DFT results

Compound & Space group & Case & Theory & Result \\
\hline
palladium & #225 & substitutional V (Pd site) at the 1/2⟨110⟩ dislocation of edge character, b = 1/2⟨110⟩, line direction ⟨112⟩, slip plane (111), defect spacing of 9.5 Å along the line & DFT (PBEsol) & d_NN(V) in the bulk 2.68 Å; Löwdin charge of V in the bulk 0.45 e \\
gold & #225 & V solute substituting for Au at the 60° dislocation with Burgers vector 1/2⟨110⟩, b = 1/2⟨110⟩, line direction ⟨110⟩, slip plane (111), defect spacing of 8.7 Å along the line & DFT (PBEsol) & d_NN(V) in the bulk 2.84 Å; Löwdin charge of V in the bulk 0.22 e; Hirshfeld magnetic moment of V in the bulk 2.19 μ_B \\